With GLLB-SC, we obtain for a 2D slab of Bi2Sb4Se6Te3 (ε_biax = +2.4% in plane) an electron band mass of 0.12 m_0.
Calculations on La2AlGaO6 (R-3) (at 15 GPa) with DFT-PBE yield an electron band mass of 1.23 m_0.